DFT results

When Ni at the Si position in ZrCuSiAs (P4/nmm) (Ni doping level: 12.5%) is calculated with r2SCAN meta-GGA, the density of electronic states g(E) within roughly 0.4 eV on either side of the Fermi level is 0.239 states/eV per atom.